Simulation summary

The reaction O-H* + TiBr4 → O-TiBr3* + HBr on methyl-terminated amorphous SiO2 with residual OH (2.8 Si-CH3 and 1.4 OH per nm²), a model of SiOCH (in-plane cell area 1.45 nm²) was studied in r²SCAN+rVV10 (remark: one patch of a glass that a learned potential made; the slab may have a lower form), where its H–Br separation at the saddle point for the bond that forms equals 1.62 Å, its Ti–O separation at the saddle point for the bond that forms equals 1.90 Å, its O–H separation at the saddle point for the bond that breaks equals 1.28 Å, its Ti–Br separation at the saddle point for the bond that breaks equals 2.97 Å, its minimum possible magnitude of the transition state's imaginary frequency equals 593 cm⁻¹ and its zero-point energy correction to the transition-state energy relative to the separated reactants equals -0.14 eV.